Computed values

crystal	space group	case	functional	result
MnFeGe	Pmmn, No. 59	at 4 GPa	PBEsol	density of states within about 0.2 eV of the Fermi level 0.606 states/eV per atom; spin polarisation near the Fermi level -38.42 %; largest spin moment on one atom 2.643 μB
Ta2Ir	I4/mmm, No. 139	uniaxial [001] strain of +2%, laterally clamped	PBEsol	density of states within about 0.2 eV of the Fermi level 0.915 states/eV per atom; mean Fermi velocity 4.005 10⁵ m/s; energy relative to the unstrained cell 8.011 meV/atom; uniaxial stress, positive in tension 7.845 GPa
MnCo2Al	Fm-3m	-0.75% biaxial strain in the (001) plane	TASK	density of states within about 0.2 eV of the Fermi level 0.672 states/eV per atom; mean Fermi velocity 3.151 10⁵ m/s; spin polarisation near the Fermi level -34.64 %; largest spin moment on one atom 3.287 μB
NbCo2Pb	Fm-3m, No. 225	-	HSE06	density of states within about 0.2 eV of the Fermi level 0.199 states/eV per atom; spin polarisation near the Fermi level 97.15 %; largest spin moment on one atom 1.617 μB